With DFT-HSE06, we obtain for Hf3UN4 [Pm-3m] an energy of formation of -1.68 eV/atom.
With BEEF-vdW, we obtain for CsKMg2SbAs [Imm2] an energy of formation of -0.61 eV/atom.
With DFT (LDA), we obtain for ordered NaLiMg₀.₅Zn₀.₅Te₂ [Cm] (remark: doubtful: it includes the strain energy of another functional's geometry) an energy of formation of -0.84 eV/atom.
With SevenNet-0 (machine-learned potential), we obtain for MgYAuCu [F-43m] an energy of formation of -0.49 eV/atom.
Calculations on Bi₄Sb₂Se₉ [C2/m] with PET-MAD-S 1.6+D3(BJ) (machine-learned potential) yield an energy of formation of -0.39 eV/atom.
Calculations on Zr₃SiO [Cmcm] with r2SCAN+rVV10 yield an energy of formation of -1.69 eV/atom.
With MACE-MPA-0 (machine-learned potential), we obtain for Sc₆Cd₅Si [Cmmm] an energy of formation of -0.35 eV/atom.
Experiment gives Zn3P2 (P42/nmc) a formation enthalpy of -159 kJ/mol, or -0.3296 eV/atom (298 K, relative to white phosphorus). With BEEF-vdW, we obtain for alpha-Zn₃P₂ (remark: doubtful: it includes the strain energy of another functional's geometry) an energy of formation of -0.19 eV/atom.
With DFT (LDA), we obtain for Zr₃Ti₂Zn [P4/mmm] (remark: doubtful: it includes the strain energy of another functional's geometry) an energy of formation of -0.02 eV/atom.
With DFT-r2SCAN, we obtain for Sc₄CSe₃ [Cmmm] an energy of formation of -1.64 eV/atom.
Calculations on Ni₅Pt₃Sn₈ [C2/m] with AM05 (remark: doubtful: it includes the strain energy of another functional's geometry) yield an energy of formation of -0.41 eV/atom.
Calculations on AlGa₅Te₆ [Cm] with r2SCAN+rVV10 yield an energy of formation of -0.42 eV/atom.
With r2SCAN+D3(BJ)-ATM, we obtain for RbNbAsO5Cl [P4/nmm] an energy of formation of -2.14 eV/atom.
Calculations on Ti₂RuB₂ [P4/mbm] with DFT-HSE06 (remark: doubtful: it includes the strain energy of another functional's geometry) yield an energy of formation of -1.06 eV/atom.
With rMS-RPBEl, we obtain for MnFeCo₂As₂ [Pmc2₁] (remark: doubtful: it includes the strain energy of another functional's geometry) an energy of formation of -0.26 eV/atom.
With DFT-PBEsol, we obtain for Ni₅Cu₆ [C2/m] an energy of formation of 0.02 eV/atom.
With DFT-PBEsol, we obtain for ordered SrMn₂Si₀.₅Ge₁.₅ [Amm2] (remark: doubtful: it relaxed to a cell whose proportions differ from the given one's by over 8%) an energy of formation of -0.32 eV/atom.
With PBEsol+D3(BJ), we obtain for InAlS₃ [Cmc2₁] an energy of formation of -0.95 eV/atom.
Calculations on Sr₂CdO₃ [Immm] with DFT-HSE06 yield an energy of formation of -2.18 eV/atom.
With r2SCAN+D3(BJ), we obtain for LiH₄PCO₃ [P2₁/c] (remark: doubtful: the cell isn't fully relaxed) an energy of formation of -1.36 eV/atom.
With r2SCAN-L, we obtain for YZn₄Ga₂ [Cmmm] (remark: doubtful: it includes the strain energy of another functional's geometry) an energy of formation of -0.30 eV/atom.
Calculations on ScPSe [P4/nmm] with DFT-HSE06 yield an energy of formation of -1.39 eV/atom.
Experimentally, Mg2V2O7 (triclinic, P-1) has a formation enthalpy of -2835.9 kJ/mol (298 K). With DFT-r2SCAN, we obtain for Mg₂V₂O₇ [C2/m] an energy of formation of -2.77 eV/atom.
Calculations on YSc₅Ni₂Zn₄ [C2/m] with DFT-PBEsol yield an energy of formation of -0.40 eV/atom.